TASK run on N vacancy near the interface of pseudomorphic Al0.25Ga0.75N on GaN(0001), GaN side of interface 1, the Ga-face (0001) of GaN facing Al0.25Ga0.75N, 4.2 Å in, 4 Ga neighbours (remark: one site in one model; the same calculation in HSE06 missed its lab check) finished: +1/0 CTL relative to the GaN VBM = 2.69 eV, 0/-1 CTL relative to the GaN VBM = 2.72 eV
HSE06 run on an N vacancy near the interface of Al2O3 on GaN(0001), 1.5 Å into the GaN from interface 1, the Ga face, (0001), of GaN against Al2O3 (remark: one site in one model; the defect moves or rebonds away from this site; includes a wider rearrangement of the stack; this method missed its lab check) finished: +3/+1 CTL relative to the GaN VBM = 1.49 eV
TASK run on V_N near the Si3N4/GaN interface on the polar faces of GaN, 3.3 Å inside GaN from its N-polar (000-1) interface with Si3N4 (interface 2), bonded to 4 Ga (remark: one site in one model; a metastable level in HSE06; the same calculation in HSE06 missed its lab check) finished: +3/+2 CTL relative to the GaN VBM = 0.18 eV, +2/+1 CTL relative to the GaN VBM = 0.07 eV
HSE06 run on V_N near the SiO2/GaN interface on the polar faces of GaN, at a depth of 1.3 Å in GaN, measured from interface 1 between its Ga face (0001) and SiO2 (remark: one site in one model; one charge is only metastable; the defect moves or rebonds away from this site; includes a wider rearrangement of the stack; this method missed its lab check) finished: -1/-2 CTL relative to the GaN VBM = 4.34 eV, -1/-3 CTL relative to the GaN VBM = 4.28 eV